## Th₃Au (Cmcm)
r²SCAN+rVV10 results
calculated energy band gap: 0.00 eV